Simulation summary

$\mathrm{Si_{Hf}}$–$\mathrm{W_{Hf}}$ in HZO [Pc, #7] (polar orthorhombic phase, Hf and Zr in alternate (001) planes, charge +2, C1 symmetry, local vibrational mode: the 2nd highest of 3 found about its light atoms, mainly a stretch of O-Si) was studied in HSE06 at r2SCAN's lattice (remark: its lab check passed, but had no case like this), where its harmonic frequency calculated in the 96-atom host supercell with one k-point equals 909 1/cm.

Within LC-ωPBE-D3(BJ)/SMD//B3LYP-D4, Si(OSiH$_3$)$_3$–OH + H2O (aqueous Si–O cleavage assisted by HF, SiO$_2$ cluster model) (associative attack at 1 molar etchant, with 3 more water molecules included explicitly) (remark: this method missed its lab check; the change with temperature is unreliable) is found to have a log10 of the Eyring rate constant per bond (s⁻¹) at 80 °C and 1 M etchant of -1.2.

Within r2SCAN ΔSCF on r2SCAN+rVV10 geometries, a C atom (in C2H3O; bonded to 3 H and C) of reacted acetic acid (split into C2H3O (on O and Pt) and OH (on Pt)) on Pt(111), with a quarter layer of O in fcc hollows (2×2) (coverage 0.94 per nm²) (remark: other products may be lower) is found to have an E$_B$(C 1s) (E$_F$ = 0, calibrated to one experimental line) of 284.35 eV.

Within r2SCAN+rVV10, an unsupported 6-cation-layer HfO$_2$ (101) slab cleaved from the tetragonal P42/nmc phase (indexed on a 3.6 × 3.6 × 5.2 Å cell, clean surfaces, 1 La substituting for Hf and 1 interstitial H per 45 Å² cell, dopants in the subsurface cation layer) (remark: not checked against measurements; the doped film is only metastable) is found to have a dopant-induced mean bond-vector change of cation layer 1 (layers counted from the face near the dopants) of 0.58 Å, a dopant-induced mean bond-vector change of cation layer 2 (layers counted from the face near the dopants) of 0.46 Å, a dopant-induced mean bond-vector change of cation layer 3 (layers counted from the face near the dopants) of 0.16 Å, a dopant-induced mean bond-vector change of cation layer 4 (layers counted from the face near the dopants) of 0.05 Å, a dopant-induced mean bond-vector change of cation layer 5 (layers counted from the face near the dopants) of 0.02 Å and a dopant-induced mean bond-vector change of cation layer 6 (layers counted from the face near the dopants) of 0.02 Å.

Within DD-PBE0 on HSE06 geometries, $\mathrm{Ge_{Al}}$–$\mathrm{Y_{Al}}$ in w-aluminum nitride (q = 0, S = 1/2, approximately C1 symmetry) (remark: this charge is never the stable one) is found to have a total spin-up minus spin-down population of the Al atoms of 0.14 electrons, a total spin-up minus spin-down population of the Ge atoms of 0.27 electrons, a total spin-up minus spin-down population of the N atoms of 0.47 electrons and a total spin-up minus spin-down population of the Y atoms of 0.12 electrons.

Within optB88-vdW//rev-vdW-DF2, SiH$_3$SiH$_2$SiH$_2$ on EtCp-precovered (1.9 nm⁻²) Ni/Si-terminated NiSi(111) (slab area 1.54 × 10⁻¹⁴ cm² per cell) (remark: the same calculation in rev-vdW-DF2 missed its lab check on clean surfaces) is found to have a formation energy relative to SiH$_4$(g) and H$_2$(g) of -1.18 eV.

the reaction Ti(CH3CH(CH3)O)4* → Ti(CH3CH(CH3)O)3* + CH3CH(CH3)O* on Si-terminated C54-TiSi2(111) precovered with 3.3 N(CH3)2 per nm² (1.82 nm² cell) was studied in harmonic transition-state theory on rev-vdW-DF2 (remark: this method missed its lab check on clean surfaces' barriers; only an estimate, as no saddle converged; may be too fast, as any rise to the separated fragments isn't counted), where its log10 of the forward rate constant in s⁻¹ at 200 °C equals -11.1, its log10 of the forward rate constant in s⁻¹ at 300 °C equals -7.3, its log10 of the forward rate constant in s⁻¹ at 400 °C equals -4.7 and its log10 of the reactive sticking coefficient at 300 °C, neglecting site blocking by the layer equals -18.9.

NH$_2$O⁻-induced splitting of Ge(SiH$_3$)$_3$-SiH$_3$ (SiGe model cluster) at its Ge–Si bond under aqueous conditions (direct mechanism with no adduct intermediate, 3 additional explicit waters, etchant concentration 1 mol/L) was studied in ωB97M-V/SMD//B3LYP-D4 (remark: this method missed its lab check; rough, as its top isn't a saddle; ωB97M-V's barriers for Ge and SiGe are far above those from measured etch rates), where its Gibbs free energy barrier at 25 °C (largest rise from the reactants or any preceding minimum) equals 137.3 kJ mol⁻¹, its log10 of the Eyring rate constant per bond (s⁻¹) at 25 °C and 1 M etchant equals -11.3 and its base-10 logarithm of the second-order rate constant per bond in L/(mol·s) from the Eyring equation at 25 °C and infinite dilution equals -11.3.

Within harmonic transition-state theory on r2SCAN+rVV10//rev-vdW-DF2, the reaction H2O* → OH* + H* on Mo(110) precovered with 2.3 acac per nm² (1.75 nm² cell, acac: acetylacetonate) (remark: the same calculation in rev-vdW-DF2 missed its lab check on clean surfaces' barriers; the layer has a lower arrangement that the search missed; the barrier may be too high, as the path starts above the reactants' lowest state) is found to have a log10 of the forward rate constant in s⁻¹ at 200 °C of 8.4, a log10 of the forward rate constant in s⁻¹ at 300 °C of 9.3 and a log10 of the forward rate constant in s⁻¹ at 400 °C of 9.9.

Within DFT-r2SCAN, vanadium (V, which isn't a vacancy) on W's site in WO3 [P21/c] is found to have an unpaired electron number in the q = +3 state of 0.0, an unpaired electron number in the q = +2 state of 1, an unpaired electron number in the q = +1 state of 0.0 and an unpaired electron number in the q = -1 state of 0.0.

Within rev-vdW-DF2, the reaction Ru(acac)3* → Ru(acac)2* + acac* on Ru(0001) precovered with 3.1 C2H5 per nm² (1.59 nm² cell, acac: acetylacetonate) (remark: this method missed its lab check on clean surfaces' barriers; a lower path may have been missed; any barrier to entering the layer is left out; only an estimate, as no saddle converged) is found to have an apparent activation energy relative to the gas-phase reactant of -1.22 eV.

A $\mathrm{Si_{Y}}$ center in cubic yttrium oxide [Ia-3, #206] (charge 0, spin 1/2, on the Y site with 6 O at a mean 2.28 Å, about C1 symmetry, nucleus: O with 4 Y at 2.25 to 2.30 Å, 4.2 Å from the atom with the most spin) was studied in DFT-HSE06 (remark: this charge is never the stable one), where its ¹⁷O Fermi contact term equals -8.24 MHz, its anisotropic ¹⁷O hyperfine coupling constant b (A∥ = a + 2b) equals -1.83 MHz, its ¹⁷O NQCC equals -0.82 MHz, its electric field gradient asymmetry parameter equals 0.26, its spin density integrated over the atom's Voronoi cell equals 0.035 electrons and its l = 0 projected spin population in the atom's PAW sphere equals 0.001 electrons.

Within HSE06 on r2SCAN geometries, a Zn atom (bonded to 4 O at 1.92 to 2.15 Å) in amorphous gallium-zinc oxide (1:1 Ga:Zn) (defect-free quenched configuration #3) (remark: such values missed their lab check; a learned potential made the glass) is found to have a ⁶⁷Zn quadrupolar coupling constant C_Q of -24.7 MHz.

Within harmonic transition-state theory on r2SCAN+rVV10//rev-vdW-DF2, the surface reaction AlCl3* → AlCl2* + Cl* over Al3Sc(111) (Al/Sc termination) at a Me-amd coverage of 2.5 per nm² (2.03 nm² cell, Me-amd: N,N'-dimethylacetamidinate) (remark: the same calculation in rev-vdW-DF2 missed its lab check on clean surfaces' barriers; the layer rearranges into a higher form than its reference, and a lower one may exist; the saddle has no imaginary mode on a rigid slab; may be too fast, as any rise to the separated fragments isn't counted) is found to have a log10 of the forward rate constant in s⁻¹ at 200 °C of 6.0, a log10 of the forward rate constant in s⁻¹ at 300 °C of 7.2 and a log10 of the forward rate constant in s⁻¹ at 400 °C of 8.1.

Within HISS + one-dimensional multiphonon theory with HSE06 coupling, $\mathrm{Si_{C}}$–$\mathrm{F_{i}}$ in 4H-silicon carbide (C_h site, net magnetic moment 1 μB when the charge is 0 and 0 μB when it is -1) (remark: one charge is never the lowest (negative U); such values missed their lab check badly, and real capture can be far faster) is found to have a σ$_n$ (direct multiphonon, 300 K, q = 0) of 1.3e-21 cm².

SiH4 adsorbed on Si-terminated IrSi(011) (axes b < a < c) precovered with 2.5 CH2CHCH2 per nm² (slab area 1.57 × 10⁻¹⁴ cm² per cell) was studied in rev-vdW-DF2 (remark: this method missed its lab check on clean surfaces), where its adsorption energy E$_{ads}$ (negative = bound) equals -0.24 eV.